Q: What does rev-vdW-DF2 give for the band of the symmetric Si-Cl stretch of Cl bonded to Si (mixed with the skeletal bend at Si bonded to C, two Cl and O; one mode per cell) at the reacting site after the step O-H* + Si(nPr)Cl3 → O-Si(nPr)Cl2* + HCl on amorphous SiO₂ surface carrying 4.1 × 10¹⁴ OH/cm² (simulation cell of 1.5 nm²) (remark: such values missed their lab check in r2SCAN+rVV10; one small patch, and a learned potential made the glass; the product may have lower forms; less sure, as it couples to atoms that were held)?
A: The harmonic wavenumber is 485 cm^-1.